Crystal & Symmetry & Functional & Result \\
\hline
Rb3PbMg2Cl9 & P-3m1, No. 164 & r2SCAN+rVV10 & chlorine 3p band centre (filled states only, valence band top at zero) -1.75 eV \\
LaCrTe3 & Pnma, No. 62 & r2SCAN+rVV10 & tellurium 5s band centre (filled states only, valence band top at zero) -11.49 eV; Te 5p electron count per atom (filled states) 4.5; tellurium 5p band centre (filled states only, valence band top at zero) -3.14 eV \\
Rb2U3Se8 & C2/m, No. 12 & r2SCAN+rVV10 & selenium 4p band centre (filled states only, valence band top at zero) -2.22 eV \\
La2GeI2 & P-3m1 & r2SCAN+rVV10 & germanium 4p band centre (filled states only, valence band top at zero) -0.52 eV; I 5p electron count per atom (filled states) 5.3; iodine 5p band centre (filled states only, valence band top at zero) -3.05 eV \\
Cs2CeSnSe4 & P2/m & r2SCAN+rVV10 & tin 5s band centre (filled states only, valence band top at zero) -5.31 eV; Sn 5p electron count per atom (filled states) 1.7; Se 4p electron count per atom (filled states) 4.7; selenium 4p band centre (filled states only, valence band top at zero) -2.15 eV \\
RbBaPuBr6 & P-31c & r2SCAN+U & plutonium 5f band centre (filled states only, valence band top at zero) -0.56 eV; Br 4p electron count per atom (filled states) 5.5; bromine 4p band centre (filled states only, valence band top at zero) -1.91 eV \\
KLaMnTe3 & Cmcm, No. 63 & r2SCAN+rVV10 & manganese 3d band centre (filled states only, valence band top at zero) -2.85 eV; Te 5s electron count per atom (filled states) 1.8; tellurium 5s band centre (filled states only, valence band top at zero) -10.04 eV; Te 5p electron count per atom (filled states) 4.8; tellurium 5p band centre (filled states only, valence band top at zero) -1.57 eV \\
K2CuNbS4 & Fddd, No. 70 & r2SCAN+rVV10 & sulfur 3p band centre (filled states only, valence band top at zero) -2.38 eV \\